Simulation summary

Cl6IrTl [R-3m] by r2SCAN+rVV10 → avg. Bader charge (Tl) 1.25 e, avg. Bader charge (Ir) 1.10 e, avg. Bader charge (Cl) -0.39 e